## KBa3SiS3 in Pban
DFT-r2SCAN results
shear modulus: 19 GPa
Young's modulus E: 47 GPa

## CrMoO6 in P21/m
r2SCAN+U+rVV10 results
shear modulus: 38 GPa
Young's modulus E: 88 GPa

## Sr3Ir8Ge7Si in P4mm
DFT-r2SCAN results
shear modulus: 54 GPa
Young's modulus E: 137 GPa

## Ti2W in P-3m1
DFT-r2SCAN results
shear modulus: 52 GPa
Young's modulus E: 141 GPa

## Mg2Ir3Te6 in P-31m
DFT-PBEsol results
shear modulus: 35 GPa
Young's modulus E: 89 GPa

## modderite (CoAs)
DFT-r2SCAN results
shear modulus: 86 GPa
Young's modulus E: 219 GPa

## La3Fe2CrO9 in I212121
r2SCAN+U results
shear modulus: 78 GPa
Young's modulus E: 205 GPa

## HoNiGe3 in Cmmm
DFT-r2SCAN results
shear modulus: 67 GPa
Young's modulus E: 168 GPa

## GeNb2Te4 in P-1
r2SCAN+rVV10 results
shear modulus: 26 GPa
Young's modulus E: 64 GPa

## RaBaWO5 in Pnma
DFT-r2SCAN results
shear modulus: 45 GPa
Young's modulus E: 116 GPa

## Sb2As2OSe2S3 in P21
r2SCAN+D4 results
shear modulus: 12 GPa
Young's modulus E: 30 GPa

## Sc6Al4B9 in P-3m1
DFT-r2SCAN results
shear modulus: 113 GPa
Young's modulus E: 268 GPa

## hexagonal HoGaO3 in P63cm
DFT-r2SCAN results
shear modulus: 83 GPa
Young's modulus E: 216 GPa

## Cs2K2Mg3F10 in I4/mmm
r2SCAN+rVV10 results
shear modulus: 32 GPa
Young's modulus E: 80 GPa

## ScGe2 in Fddd
DFT-r2SCAN results
shear modulus: 53 GPa
Young's modulus E: 132 GPa

## NbPd3 in P63/mmc
DFT-r2SCAN results
shear modulus: 86 GPa
Young's modulus E: 228 GPa

## ZnSO4·H2O in C2/c
DFT-r2SCAN results
shear modulus: 28 GPa
Young's modulus E: 73 GPa

## Li3NbO4 in I-43m
DFT-r2SCAN results
shear modulus: 65 GPa
Young's modulus E: 161 GPa

## vacancy-ordered double perovskite Rb2PtI6
DFT-r2SCAN results
shear modulus: 6 GPa
Young's modulus E: 15 GPa

## ordered Hf0.5Zr1.5Pd in Fd-3m
DFT-r2SCAN results
shear modulus: 26 GPa
Young's modulus E: 74 GPa

## CrMn5RhIr5Pd in I4mm
DFT-r2SCAN results
shear modulus: 129 GPa
Young's modulus E: 322 GPa

## V2WO8 in P-3m1
r2SCAN+U results
shear modulus: 26 GPa
Young's modulus E: 66 GPa

## NaAlTeS in C2/c
r2SCAN+rVV10 results
shear modulus: 9 GPa
Young's modulus E: 24 GPa

## AgSbTe2 in P4/mmm
r2SCAN+rVV10 results
shear modulus: 22 GPa
Young's modulus E: 59 GPa

## Na2MnPt9Si5 in C2
DFT-r2SCAN results
shear modulus: 37 GPa
Young's modulus E: 101 GPa

## Na3HI2 in Cmcm
DFT-r2SCAN results
shear modulus: 7 GPa
Young's modulus E: 18 GPa

## Li2MnSc2O5 in C2/m
r2SCAN+U results
shear modulus: 84 GPa
Young's modulus E: 209 GPa

## ordered LiSrSb0.75As0.25 in Pmc21
DFT-r2SCAN results
shear modulus: 27 GPa
Young's modulus E: 66 GPa

## Ca4Y2InO4 in I4/mmm
DFT-r2SCAN results
shear modulus: 54 GPa
Young's modulus E: 134 GPa

## LiNb14O15 in Pmmm
DFT-r2SCAN results
shear modulus: 136 GPa
Young's modulus E: 343 GPa

## MnTi2O5 in C2/c
DFT-r2SCAN results
shear modulus: 75 GPa
Young's modulus E: 197 GPa

## Ti6Ir2C5 in R-3m
DFT-r2SCAN results
shear modulus: 149 GPa
Young's modulus E: 373 GPa